Computed values

Formula & Space group & Functional & Result \\
\hline
Nd-Ni-Ga compound NdNiGa$_4$ & Cmcm, No. 63 & r2SCAN meta-GGA & free-carrier plasma energy without interband screening 4.57 eV; minimum unscreened plasma energy over polarizations 3.49 eV; ħω of the lowest plasmon 14.27 eV; −ε$_1$/ε$_2$ at 633 nm 0.14; opaque-surface solar absorptance α$_{sol}$ 36 %; visible light transmission (VLT) through a 10 nm film 17 % \\
Hf-Be compound HfBe & Cmcm, No. 63 & r2SCAN meta-GGA & free-carrier plasma energy without interband screening 4.61 eV; minimum unscreened plasma energy over polarizations 3.53 eV; ħω of the lowest plasmon 18.25 eV; −ε$_1$/ε$_2$ at 633 nm 0.31; opaque-surface solar absorptance α$_{sol}$ 42 %; visible light transmission (VLT) through a 10 nm film 37 % \\
CaIn2Sn2 & Cmcm & r2SCAN meta-GGA & free-carrier plasma energy without interband screening 5.71 eV; minimum unscreened plasma energy over polarizations 5.38 eV; ħω of the lowest plasmon 12.22 eV; −ε$_1$/ε$_2$ at 633 nm 1.3; opaque-surface solar absorptance α$_{sol}$ 18 %; visible light transmission (VLT) through a 10 nm film 17 % \\
Pd-Zn-In-Ga compound PdZnInGa & Cm, No. 8 & r2SCAN meta-GGA & free-carrier plasma energy without interband screening 6.66 eV; minimum unscreened plasma energy over polarizations 6.37 eV; ħω of the lowest plasmon 12.72 eV; −ε$_1$/ε$_2$ at 633 nm 0.48; opaque-surface solar absorptance α$_{sol}$ 31 %; visible light transmission (VLT) through a 10 nm film 18 % \\
Ti-Nb-Rh compound Ti$_2$NbRh & P4/mmm, No. 123 & r2SCAN meta-GGA & free-carrier plasma energy without interband screening 4.92 eV; minimum unscreened plasma energy over polarizations 3.43 eV; ħω of the lowest plasmon 10.76 eV; −ε$_1$/ε$_2$ at 633 nm 0.21; opaque-surface solar absorptance α$_{sol}$ 36 %; visible light transmission (VLT) through a 10 nm film 22 % \\
Zr$_2$NbGe (zirconium niobium germanide) & P4/mmm, No. 123 & r2SCAN meta-GGA & free-carrier plasma energy without interband screening 3.90 eV; minimum unscreened plasma energy over polarizations 3.43 eV; ħω of the lowest plasmon 10.15 eV; opaque-surface solar absorptance α$_{sol}$ 42 %; visible light transmission (VLT) through a 10 nm film 19 %; hyperbolic bandwidth 0.00 eV \\
Ba-Au-Zn-Ga compound Ba$_2$AuZn$_4$Ga$_3$ & P$\bar{4}$m2, No. 115 & r2SCAN meta-GGA & free-carrier plasma energy without interband screening 4.41 eV; minimum unscreened plasma energy over polarizations 3.31 eV; ħω of the lowest plasmon 10.86 eV; −ε$_1$/ε$_2$ at 633 nm 0.38; opaque-surface solar absorptance α$_{sol}$ 36 %; visible light transmission (VLT) through a 10 nm film 26 % \\
Ho-Hg compound HoHg$_3$ & P6$_3$/mmc, No. 194 & r2SCAN meta-GGA & free-carrier plasma energy without interband screening 5.38 eV; minimum unscreened plasma energy over polarizations 5.27 eV; ħω of the lowest plasmon 9.40 eV; −ε$_1$/ε$_2$ at 633 nm 1.1; opaque-surface solar absorptance α$_{sol}$ 28 %; visible light transmission (VLT) through a 10 nm film 30 % \\
Ti$_3$GaC (titanium gallium carbide) & Pmmm, No. 47 & r2SCAN meta-GGA & free-carrier plasma energy without interband screening 2.94 eV; minimum unscreened plasma energy over polarizations 2.26 eV; ħω of the lowest plasmon 13.92 eV; opaque-surface solar absorptance α$_{sol}$ 48 %; visible light transmission (VLT) through a 10 nm film 23 %; hyperbolic bandwidth 0.00 eV \\
ordered Ta$_{0.8}$Nb$_{0.2}$Ir & P4/mmm, No. 123 & r2SCAN meta-GGA & free-carrier plasma energy without interband screening 7.33 eV; minimum unscreened plasma energy over polarizations 6.84 eV; opaque-surface solar absorptance α$_{sol}$ 38 %; visible light transmission (VLT) through a 10 nm film 18 %; hyperbolic bandwidth 0.00 eV; average interband ε₂ between 800 and 2500 nm 13 \\
Nb-Cu-Ga compound NbCuGa$_2$ & P4/mmm, No. 123 & r2SCAN meta-GGA & free-carrier plasma energy without interband screening 5.04 eV; minimum unscreened plasma energy over polarizations 4.95 eV; ħω of the lowest plasmon 16.31 eV; opaque-surface solar absorptance α$_{sol}$ 50 %; visible light transmission (VLT) through a 10 nm film 27 %; hyperbolic bandwidth 0.00 eV \\
Ir3Te4Se2 & C2/m & r2SCAN meta-GGA & free-carrier plasma energy without interband screening 2.16 eV; minimum unscreened plasma energy over polarizations 1.66 eV; ħω of the lowest plasmon 20.26 eV; opaque-surface solar absorptance α$_{sol}$ 52 %; visible light transmission (VLT) through a 10 nm film 21 %; hyperbolic bandwidth 0.01 eV \\